According to r²SCAN, substitutional Al on the Ge site (Al$_\text{Ge}$) in orthorhombic Ge1 Ta2 in Pnma, No. 62 (1 of 8 replaced) has a substitutional energy of 0.40 eV. According to r²SCAN, substitutional Li on the Ge site (Li$_\text{Ge}$) in cubic Co1 Fe2 Ge1 in F$\bar{4}$3m, No. 216 (1 of 8 replaced) (remark: doubtful: it includes the strain energy of another functional's geometry) has a substitutional energy of 1.46 eV. According to HSE, substitutional Nb on the Mo site (Nb$_\text{Mo}$) (site 2 of 4) in monoclinic Ag1 Mo9 Pt2 in P2/m, No. 10 (1 of 18 replaced) has a substitutional energy of -0.41 eV. According to GGA-PBEsol, substitutional Hf on the vanadium site (Hf$_\text{V}$) (site 3 of 5) in monoclinic Ru1 V11 in C2/m, No. 12 (1 of 22 replaced) has a substitutional energy of 0.96 eV. At the GGA-PBEsol level, substitutional Cl on the F site (Cl$_\text{F}$) (site 1 of 2) in a sheet of F6 Pd1 Ta1 (1 of 24 replaced) shows a substitutional energy of 1.70 eV. At the GGA-PBEsol level, substitutional Bi on the Sn site (Bi$_\text{Sn}$) in cubic Au1 Sn1 Zr6 in Pm$\bar{3}$, No. 200 (1 of 4 replaced) shows a substitutional energy of 0.66 eV. At the HSE level, substitutional Ta on the Mg site (Ta$_\text{Mg}$) in NiAs-type MgTe (1 of 36 replaced) shows a substitutional energy of 2.80 eV. At the r²SCAN+SOC level, In substituting for Nb (site 2 of 2) in NbSe2 in P63/mmc (1 in 12) (remark: doubtful: it includes the strain energy of another functional's geometry) shows a substitutional energy of 3.05 eV.